Computed values

crystal & case & method & remark & adsorption energy before reaction (negative if bound) [eV] & reaction energy (from the separated reactants to the product) [eV] \\
\hline
bare (110)-oriented GaAs substrate & etch step SOCl2(g) → Cl (on 1 Ga) + SOCl (on 1 As) (SOCl2 breaking its S-Cl bond), 1.35 nm² cell & r2SCAN+rVV10 & not checked against measurements & -0.63 & -1.71 \\